Simulation summary

| Crystal | Symmetry | Case | Method | Result |
|---|---|---|---|---|
| ordered TiTa0.5Nb0.5Ru2 | #123 | +2% uniaxial strain along [110], other dimensions held | DFT (r2SCAN) | strain-induced change in total energy 5.709 meV/atom; stress along the uniaxial loading direction (positive for tension) 6.097 GPa |
| Ga6AlAs6Sb | #8 | -0.8% biaxial strain in the (001) plane | PET-OMat-S (machine-learned potential) | strain-induced change in total energy 1.056 meV/atom; average in-plane stress (tensile positive) -0.885 GPa |